Computed values

According to DFT-PBEsol, Br4 Pb1 Tl2 (C2/m, #12) has an energy of formation of -0.9 eV/atom.